* Sr2RhPt3Sn4 (space group P-4m2): r2SCAN meta-GGA heat of formation -0.81 eV/atom